## low-density a-InGaZnO$_{4}$ model with ρ = 5.53 g·cm⁻³, O atom (bonded to 1 In, 1 Ga and 2 Zn; 3.35 Å from the defect) at an O vacancy holding one H (charge +1; as H on metal; the missing O was bonded to 2 In and 1 Zn; nearest metals In at 1.9 Å, In at 2.0 Å, In at 3.2 Å, Zn at 3.4 Å and In at 3.4 Å)
DFT-r2SCAN results
remark: such values missed their lab check; a learned potential made the glass; includes a lasting rearrangement of the glass; the sign means little, as η is near 1
oxygen-17 quadrupolar coupling C_Q: -2.67 MHz
asymmetry parameter of the nuclear quadrupole interaction: 0.92